{"compound": "P-4m2 CdZnTe2(112) [zincblende (110)] on F-43m ZnTe(110)", "method": "r²SCAN+rVV10", "work of separation (WoS) [J m⁻²]": 0.84, "distance between the closest film and substrate atoms [angstrom]": 2.62, "interface dipole energy [eV]": -0.01}
{"compound": "orthorhombic Cr3C2(001)/trigonal Si3N4(10-10) interface", "method": "r²SCAN+rVV10", "shortest nearest-neighbor distance across the interface [angstrom]": 1.83, "interface dipole potential [eV]": -1.35}
{"compound": "R3m NiS(02-21) on I4/mmm Ca2ZnN2(001)", "method": "r²SCAN+rVV10", "remark": "this method failed a lab check: work of separation", "work of interfacial separation [J m⁻²]": 1.18}
{"compound": "Al(001)/AlN(11−20)", "method": "r²SCAN+rVV10", "remark": "this method failed its lab check", "work of separation (WoS) [J m⁻²]": 1.96, "W_adh (upper limit 2 × metal surface energy) [J m⁻²]": 1.96, "contact angle [°]": 50}